Sr2Lu2O5 (P4/mmm)
functional: PBEsol
m<sub>e</sub>*: 0.36 mₑ

monoclinic AuCrS2 (P2/c, monoclinic)
functional: PBEsol
remark: not the ground state
net magnetization: 0.75 μ_B/atom

Hg2AlBi5 (Cm)
functional: r2SCAN
density of states N(E) averaged over approximately E<sub>F</sub> ± 0.2 eV: 0.362 states/eV per atom

CaFeBi2O6 (R3)
functional: r2SCAN
maximum atom-resolved spin moment: 1.697 μB

Y-Ag-Al compound YAgAl (C2/m)
functional: PET-OMat-S (machine-learned potential)
Debye temperature Θ<sub>D</sub> from the average sound velocity: 282.0 K

strontium hafnium niobium selenide (Sr<sub>2</sub>HfNbSe<sub>6</sub>) (P4/mmm)
functional: HSE06
remark: doubtful: it includes the strain energy of another functional's geometry
formation energy: -1.38 eV per atom

strontium gallium arsenide (Sr<sub>3</sub>Ga<sub>2</sub>As<sub>4</sub>) (C2/c), -0.8% biaxial strain in the (100) plane
functional: PBEsol
volume per atom: 26.3 Å³ per atom

Si<sub>2</sub>CN<sub>4</sub> (Aea2), -4.5% biaxial strain in the (010) plane, other dimensions held
functional: HSE06
mean NN distance: 1.478 Å
shortest Si–X distance (X in the first shell): 1.683 Å
maximum distance from Si to its first-shell neighbors: 1.707 Å

iron nickel selenide (FeNiSe<sub>2</sub>) (Pnnm)
functional: vdW-DF2
density of states N(E) averaged over approximately E<sub>F</sub> ± 0.2 eV: 0.701 states/eV per atom
degree of spin polarisation around E<sub>F</sub>: -17.47 %
maximum atom-resolved spin moment: 2.099 μB

ordered Al<sub>0.6</sub>In<sub>0.4</sub>As<sub>0.4</sub>Sb<sub>0.6</sub> (Cm)
functional: PET-OMat-S (machine-learned potential)
volume per atom: 29.8 Å³ per atom

Pd-Pb compound Pd<sub>2</sub>Pb<sub>3</sub> (P6<sub>3</sub>/mmc)
functional: PBEsol
volume per atom: 23.5 Å³ per atom

lanthanum ruthenium germanide (LaRuGe) (P4/nmm)
functional: AM05
calculated E<sub>g</sub>: 0.00 eV